Computed values

formula & space group & system & method & remark & E$_f$ [eV atom⁻¹] & lab value \\
\hline
antiperovskite Ca$_3$SnO & Pm$\bar{3}$m & - & r²SCAN+D3(BJ) & - & -1.87 & - \\
Ti$_3$Al$_2$Cu & P$\bar{3}$m1 & - & MACE-MPA-0 (machine-learned potential) & - & -0.22 & - \\
Sc$_2$InS & R3m & - & r²SCAN+rVV10 & doubtful: it includes the strain energy of another functional's geometry & -1.34 & - \\
MnCo$_4$Ga$_5$ & P4/mmm & - & DFT (PBEsol) & - & -0.30 & - \\
Mg$_3$Al$_2$P$_4$ & C2/c & - & DFT (PBEsol) & - & -0.57 & - \\
LaAu4Al3 & P4/mmm & - & DFT (r2SCAN) & - & -0.59 & - \\
InGeP & Cm & - & AM05 & doubtful: it includes the strain energy of another functional's geometry & 0.12 & - \\
Sn$_2$BiSbSe$_5$ & Cmc2$_1$ & - & r²SCAN-L & - & -0.30 & - \\
W2PtAl3 & R-3m & - & hybrid DFT (HSE06) & - & -0.35 & - \\
LaScPd$_2$InGa & P2$_1$/m & - & DFT (r2SCAN) & - & -0.86 & - \\
Zr2N2Te & P-3m1 & - & DFT-LDA & doubtful: it includes the strain energy of another functional's geometry & -1.71 & - \\
CrRuFeGa & F$\bar{4}$3m & - & DFT (r2SCAN) & - & 0.03 & - \\
Sc$_2$MnNi$_2$ & Immm & - & BEEF-vdW & not the ground state & -0.35 & - \\
GeIrF$_6$ & R$\bar{3}$ & - & DFT-LDA & doubtful: it includes the strain energy of another functional's geometry & -1.82 & - \\
Ba$_2$Y$_2$Sn$_2$O & I4/mmm & - & DFT-LDA & - & -1.55 & - \\
NaAu$_3$ZrTe$_4$ & Ima2 & - & WC & doubtful: it includes the strain energy of another functional's geometry & -0.38 & - \\
BaPt$_3$Cu$_2$ & P6/mmm & - & mBEEF & doubtful: it includes the strain energy of another functional's geometry & -0.56 & - \\
Lu2NiAl4Si2 & I4/mmm & - & MACE-MPA-0 (machine-learned potential) & - & -0.58 & - \\
IrAu$_5$ & C2/m & - & N12 & - & 0.19 & - \\
In$_2$ZrI$_6$ & R$\bar{3}$ & - & LAK & doubtful: it includes the strain energy of another functional's geometry & -1.07 & - \\
HfNb$_3$N$_4$ & C2/m & - & vdW-DF-cx & - & -1.50 & - \\
YAlCO & R$\bar{3}$m & - & SevenNet-l3i5 (machine-learned potential) & - & -1.68 & - \\
InBiS2 & C2/m & - & DFT (PBEsol) & - & -0.45 & - \\
Na2PbMnP2O8 & P-3m1 & - & revTPSS & doubtful: it includes the strain energy of another functional's geometry & -2.02 & - \\
HfSiCSn & Pmm2 & - & DFT (PBEsol) & - & 0.56 & - \\
Ba3Al2O6 & I4/mmm & - & SevenNet-0 (machine-learned potential) & - & -2.79 & Ba3Al2O6 (Pa-3): formation enthalpy = -3522.5 kJ/mol (298 K) \\
Ti$_3$Ir$_2$NiIn$_2$Si & Amm2 & Pm chemical order, 55% hetero-pairs & hybrid DFT (HSE06) & doubtful: it includes the strain energy of another functional's geometry & -0.71 & - \\
Pb3Se2Te & P2/m & - & LAK & doubtful: it includes the strain energy of another functional's geometry & -0.60 & - \\
Ga$_4$SbBi$_3$ & P$\bar{4}$3m & - & DFT (r2SCAN) & - & -0.07 & - \\
HfWSnS6 & Cm & - & DFT-LDA & doubtful: it includes the strain energy of another functional's geometry & -1.05 & - \\
Pt$_7$Co$_4$ & P$\bar{1}$ & - & DFT (PBEsol) & - & -0.04 & - \\
Sr2IrPt & R3m & - & DFT (r2SCAN) & - & -0.54 & - \\